Calculated properties

When Ag in place of one Cu atom 2.5 Å below the Cu(110) surface is calculated with rev-vdW-DF2 (remark: this method missed its lab check on pure metals), the substitutional formation energy E_form (Ag supplied by solid silver, Cu removed to solid copper) is 0.45 eV and the segregation energy relative to the equivalent site 3.7 Å below the surface (negative if this site is favored) is 0.04 eV.
When Ru/Si-terminated CsCl-type RuSi(110) with one Ru atom replaced by F at a depth of 0.2 Å (F displaced from the lattice site after relaxation) is calculated with r²SCAN+rVV10 on rescaled rev-vdW-DF2 geometries (remark: the same calculation in rev-vdW-DF2 missed its lab check on pure metals), the energy to replace one ruthenium atom with fluorine, referred to gaseous HF less half a molecule of H2 and to solid ruthenium is 0.65 eV and the segregation energy relative to the equivalent site 4.2 Å below the surface (negative if this site is favored) is -3.75 eV.
We ran r²SCAN+rVV10 on rescaled rev-vdW-DF2 geometries on oxygen incorporated at one Si lattice site 4.4 Å beneath the Si-terminated (112) surface of WSi2 (tetragonal) (O displaced from the lattice site after relaxation) (remark: the same calculation in rev-vdW-DF2 missed its lab check on pure metals) and found that its energy to replace one silicon atom with oxygen, using gaseous H2O minus H2 as the source and solid silicon as the sink is 3.55 eV.
We ran RPBE on rescaled rev-vdW-DF2 geometries on one Cl atom filling a monovacancy 3.0 Å beneath the Mo(100) surface (remark: the same calculation in rev-vdW-DF2 missed its lab check on pure metals) and found that its energy to replace one molybdenum atom with chlorine, referred to gaseous HCl less half a molecule of H2 and to solid molybdenum is 4.02 eV and its segregation energy relative to the equivalent site 4.6 Å below the surface (negative if this site is favored) is -0.67 eV.
We ran rev-vdW-DF2 on B in place of one Si atom 4.6 Å below the Si-terminated NiSi2(111) surface (remark: this method missed its lab check on pure metals) and found that its reaction energy of B-for-Si substitution by BH3 gas, with 3/2 H2(g) and solid Si as by-products is 0.43 eV.
When Ga_Ni in NiSi(111) (Ni/Si-terminated, site depth 0.3 Å) (unit cell with b < a < c, Ga leaves the site during geometry optimization) is calculated with rev-vdW-DF2 (remark: this method missed its lab check on pure metals), the energy to replace one nickel atom with gallium, referred to gaseous GaH3 less 3/2 H2 and to ferromagnetic solid nickel is -0.72 eV and the segregation energy relative to the equivalent site 4.0 Å below the surface (negative if this site is favored) is -1.56 eV.
We ran RPBE on rescaled rev-vdW-DF2 geometries on one Sb atom filling a single Sc vacancy 2.6 Å beneath the Al/Sc-terminated (111) facet of Al3Sc (Sb displaced from the lattice site after relaxation) (remark: the same calculation in rev-vdW-DF2 missed its lab check on pure metals) and found that its reaction energy of Sb-for-Sc substitution by SbH3 gas, with 3/2 H2(g) and solid Sc as by-products is 1.60 eV and its segregation energy relative to the equivalent site 4.9 Å below the surface (negative if this site is favored) is -0.96 eV.
When one O atom filling a monovacancy 1.2 Å beneath the Rh(110) surface (O displaced from the lattice site after relaxation) is calculated with BEEF-vdW on rescaled rev-vdW-DF2 geometries (remark: the same calculation in rev-vdW-DF2 missed its lab check on pure metals; metastable, as the impurity lies lower away from the site), the energy to replace one rhodium atom with oxygen, using gaseous H2O minus H2 as the source and solid rhodium as the sink is 1.73 eV and the segregation energy relative to the equivalent site 5.2 Å below the surface (negative if this site is favored) is -1.75 eV.
We ran rev-vdW-DF2 on a single Si antisite atom on the Co sublattice, 3.8 Å beneath the Si-terminated (111) surface of CoSi2 (remark: this method missed its lab check on pure metals; the thin clean slab is slightly more stable with its upper planes slid) and found that its ΔE for host + Si(s) → host with Si replacing one Co + Co(s, ferromagnetic) is 1.89 eV.
We ran r²SCAN+rVV10 on rescaled rev-vdW-DF2 geometries on substitutional Mo on one Si site 3.1 Å below the Si-terminated C54-TiSi2(111) surface (indexed with a < b < c) (remark: the same calculation in rev-vdW-DF2 missed its lab check on pure metals; the clean surface is partly reconstructed) and found that its substitutional formation energy E_form (Mo supplied by solid molybdenum, Si removed to solid silicon) is 1.09 eV and its segregation energy relative to the equivalent site 4.4 Å below the surface (negative if this site is favored) is -0.58 eV.
We ran RPBE on rescaled rev-vdW-DF2 geometries on O substituting for one Ti atom in the first layer of the Ti(0001) surface (O displaced from the lattice site after relaxation) (remark: the same calculation in rev-vdW-DF2 missed its lab check on pure metals; magnetic, but relaxed without spin; metastable, as the impurity lies lower away from the site) and found that its energy to replace one titanium atom with oxygen, using gaseous H2O minus H2 as the source and solid titanium as the sink is -1.85 eV and its segregation energy relative to the equivalent site 4.5 Å below the surface (negative if this site is favored) is -1.05 eV.
When Pt substituting for one Al atom in the outermost atomic layer of Al-terminated Al3Ti(110) is calculated with r²SCAN+rVV10 on rescaled rev-vdW-DF2 geometries (remark: the same calculation in rev-vdW-DF2 missed its lab check on pure metals), the substitutional formation energy E_form (Pt supplied by solid platinum, Al removed to solid aluminum) is -0.79 eV and the segregation energy relative to the equivalent site 5.4 Å below the surface (negative if this site is favored) is 0.04 eV.
When Sn in place of one Si atom 1.9 Å below the Si-terminated TaSi2(10-12) surface is calculated with r²SCAN+rVV10 on rescaled rev-vdW-DF2 geometries (remark: the same calculation in rev-vdW-DF2 missed its lab check on pure metals), the substitution energy E_sub (Sn from solid α-Sn, Si to solid Si) is 1.84 eV and the segregation energy relative to the equivalent site 4.2 Å below the surface (negative if this site is favored) is 0.11 eV.
We ran r²SCAN+rVV10 on rescaled rev-vdW-DF2 geometries on I in place of one Ni atom 4.4 Å below the Ni-terminated δ-Ni2Si(100) surface (axes b < a < c) (remark: the same calculation in rev-vdW-DF2 missed its lab check on pure metals; the clean slab may be magnetic; metastable, as a structure with a displaced host atom lies over 1 eV lower) and found that its substitutional defect formation energy E_f (I source: gaseous HI − ½ H2, Ni sink: ferromagnetic solid Ni) is 6.58 eV.
When Cu in place of one Mo atom 2.4 Å below the Si-terminated Mo3Si(110) surface is calculated with RPBE on rescaled rev-vdW-DF2 geometries (remark: the same calculation in rev-vdW-DF2 missed its lab check on pure metals), the substitutional formation energy E_form (Cu supplied by solid copper, Mo removed to solid molybdenum) is 1.34 eV and the segregation energy relative to the equivalent site 4.1 Å below the surface (negative if this site is favored) is -0.36 eV.
We ran BEEF-vdW on rescaled rev-vdW-DF2 geometries on one H atom filling a single Ir vacancy 4.4 Å beneath the Al/Ir-terminated (110) facet of IrAl (H sits at the side of the vacancy, whose formation is included) (remark: the same calculation in rev-vdW-DF2 missed its lab check on pure metals) and found that its substitution energy (H taken from gaseous ½ H2, Ir returned to solid Ir) is 2.20 eV.
When one Mg atom filling a monovacancy 3.8 Å beneath the Ir(100) surface is calculated with BEEF-vdW on rescaled rev-vdW-DF2 geometries (remark: the same calculation in rev-vdW-DF2 missed its lab check on pure metals; the real surface reconstructs, unlike this one), the substitutional formation energy E_form (Mg supplied by solid magnesium, Ir removed to solid iridium) is -0.56 eV.
We ran RPBE on rescaled rev-vdW-DF2 geometries on the Al-terminated RuAl(100) slab with I substituted at one Al site 5.8 Å below the surface (remark: the same calculation in rev-vdW-DF2 missed its lab check on pure metals) and found that its energy to replace one aluminum atom with iodine, referred to gaseous HI less half a molecule of H2 and to solid aluminum is 3.73 eV.
We ran r²SCAN+rVV10 on rescaled rev-vdW-DF2 geometries on the tetragonal MoSi2(110) surface (Mo/Si-terminated) containing one Ge-on-Mo point defect 4.6 Å deep (remark: the same calculation in rev-vdW-DF2 missed its lab check on pure metals) and found that its substitutional formation energy E_form (Ge supplied by solid germanium, Mo removed to solid molybdenum) is 5.50 eV.
We ran RPBE on rescaled rev-vdW-DF2 geometries on one B atom filling a single Co vacancy 0.2 Å beneath the Al/Co-terminated (110) facet of CoAl (remark: the same calculation in rev-vdW-DF2 missed its lab check on pure metals) and found that its energy to replace one cobalt atom with boron, referred to gaseous BH3 less 3/2 H2 and to ferromagnetic solid cobalt is 0.77 eV.
We ran RPBE on rescaled rev-vdW-DF2 geometries on the Si-terminated PtSi(011) slab with In substituted at one Si site 5.1 Å below the surface (indices refer to a cell with b < a < c) (remark: the same calculation in rev-vdW-DF2 missed its lab check on pure metals) and found that its reaction energy of In-for-Si substitution by InH3 gas, with 3/2 H2(g) and solid Si as by-products is -0.99 eV.
When substitutional I on one Al site 4.7 Å below the Al-terminated θ-CuAl2(001) surface is calculated with RPBE on rescaled rev-vdW-DF2 geometries (remark: the same calculation in rev-vdW-DF2 missed its lab check on pure metals; run without spin, though it may be magnetic), the energy to replace one aluminum atom with iodine, referred to gaseous HI less half a molecule of H2 and to solid aluminum is 2.79 eV.
We ran BEEF-vdW on rescaled rev-vdW-DF2 geometries on one F atom filling a single Ni vacancy 4.2 Å beneath the Al/Ni-terminated (110) facet of NiAl (remark: the same calculation in rev-vdW-DF2 missed its lab check on pure metals) and found that its substitutional defect formation energy E_f (F source: gaseous HF − ½ H2, Ni sink: ferromagnetic solid Ni) is 1.88 eV.
When In in place of one Co atom 4.3 Å below the Co/Si-terminated CoSi(100) surface is calculated with r²SCAN+rVV10 on rescaled rev-vdW-DF2 geometries (remark: the same calculation in rev-vdW-DF2 missed its lab check on pure metals; the slab may have a lower magnetic state; the clean slab may be magnetic), the energy to replace one cobalt atom with indium, referred to gaseous InH3 less 3/2 H2 and to ferromagnetic solid cobalt is 2.37 eV.
When the Si-terminated NbSi2(10-12) slab with Ti substituted at one Si site 4.1 Å below the surface is calculated with r²SCAN+rVV10 on rescaled rev-vdW-DF2 geometries (remark: the same calculation in rev-vdW-DF2 missed its lab check on pure metals), the substitutional formation energy E_form (Ti supplied by solid titanium, Si removed to solid silicon) is 0.96 eV.
We ran PBEsol on r²SCAN geometries on substitutional gold on an zirconium site in a-Ni50Zr50 (average over sites) (remark: not checked against measurements; a learned potential made the glass; only 2 sites gave a value) and found that its substitution energy relative to bulk Au and bulk Zr is -0.45 eV.
We ran BEEF-vdW on rescaled rev-vdW-DF2 geometries on Zn in place of one Si atom in the top plane of the Si-terminated MnP-type RhSi(011) surface (indices refer to a cell with b < a < c) (remark: the same calculation in rev-vdW-DF2 missed its lab check on pure metals) and found that its substitutional formation energy E_form (Zn supplied by solid zinc, Si removed to solid silicon) is 0.62 eV and its segregation energy relative to the equivalent site 4.2 Å below the surface (negative if this site is favored) is -0.81 eV.
When Ga in place of one Al atom 4.3 Å below the Al/Rh-terminated RhAl(110) surface is calculated with rev-vdW-DF2 (remark: this method missed its lab check on pure metals), the reaction energy of Ga-for-Al substitution by GaH3 gas, with 3/2 H2(g) and solid Al as by-products is -0.65 eV.
When Sb in place of one N atom in the top plane of the TiN(100) surface (Sb displaced from the lattice site after relaxation) is calculated with RPBE on rescaled rev-vdW-DF2 geometries (remark: the same calculation in rev-vdW-DF2 missed its lab check on pure metals), the substitution energy (Sb taken from gaseous SbH3 minus 3/2 H2, N returned to gaseous NH3 minus 3/2 H2) is -0.87 eV.
We ran r2SCAN on substitutional aluminum on an zirconium site in a-Ru50Zr50 (average over sites) (remark: not checked against measurements; a learned potential made the glass; only 1 site gave a value) and found that its substitution energy relative to bulk Al and bulk Zr is 0.36 eV.
We ran r2SCAN on substitutional silicon on an titanium site in a-Ti35Al15N50 (average over sites) (remark: not checked against measurements; a learned potential made the glass) and found that its substitution energy relative to bulk Si and bulk Ti is 2.42 eV.
We ran BEEF-vdW on rescaled rev-vdW-DF2 geometries on one Sb atom filling a monovacancy 1.9 Å beneath the Pd(100) surface (remark: the same calculation in rev-vdW-DF2 missed its lab check on pure metals) and found that its reaction energy of Sb-for-Pd substitution by SbH3 gas, with 3/2 H2(g) and solid Pd as by-products is -3.44 eV and its segregation energy relative to the equivalent site 3.9 Å below the surface (negative if this site is favored) is -0.07 eV.